Within HSE06 + transition-state theory with r2SCAN prefactors, amorphous indium zinc oxide (In:Zn = 1:5 in atomic ratio) with interstitial hydrogen (150-atom sample no. 4) (remark: a learned potential made the glass; the activation energy is too high, to judge by measurements) is found to have a log10 of the defect diffusion coefficient in cm²/s for charge state +1 at 100 °C of -16.2, a log10 of the defect diffusion coefficient in cm²/s for charge state +1 at 200 °C of -13.4, a log10 of the defect diffusion coefficient in cm²/s for charge state +1 at 300 °C of -11.6 and a log10 of the defect diffusion coefficient in cm²/s for charge state +1 at 400 °C of -10.4.